First-principles data

Calculations on the reaction Si2H6* + I* → SiH3SiH2* + HI* on Mo/Si-terminated tetragonal MoSi2(110) with optB88-vdW//rev-vdW-DF2 (remark: not checked against measurements; an adsorbate has partly split) yield a reaction energy (each species adsorbed separately) of 0.99 eV.